formula, case, functional, remark, shift of the top interface's electron barrier from the stoichiometric interface's [eV]
a shorted capacitor of tetragonal (P4mm) BaTiO3 (001) between Pt(001) electrodes, "17 cation planes thick, ending in BaO, fcc Pt strained to fit the film, abrupt single-domain model, with Sr in place of all the outermost cations at its top interface, polarized away from the top interface", LDA on r2SCAN+rVV10 geometries, not checked against measurements, 0.27
a shorted capacitor of polar (Pca21) HfO2 (001) between W(110) electrodes, "8 cation planes thick, bcc W strained to fit the film, abrupt single-domain model, polarization counted from cubic fluorite, with 1 O added for each outermost cation at its top interface, polarized toward the top interface", TASK on r2SCAN+rVV10 geometries, not checked against measurements, -0.61
short-circuited TiN(111)/Hf0.5Zr0.5O2(001)/TiN(111) capacitor with a polar Pca2_1 film and Ti-terminated electrodes, "8 cation planes thick, ordered alloy, rock-salt TiN strained to fit the film, abrupt single-domain model, polarization counted from cubic fluorite, with 1/2 O removed and 1/2 N added for each outermost cation at its top interface, polarized toward the top interface", LDA on r2SCAN+rVV10 geometries, not checked against measurements; the film became distorted at an interface; the reference film became distorted at an interface, 0.10
ferroelectric Pca2_1 Hf0.5Zr0.5O2(001) film sandwiched between W(110) electrodes under short-circuit conditions, "8 cation planes thick, ordered alloy, bcc W strained to fit the film, single domain, polarization counted from cubic fluorite, with Si in place of all the outermost cations at its top interface, polarized away from the top interface", r2SCAN+rVV10, not checked against measurements; an interface reacted, 0.31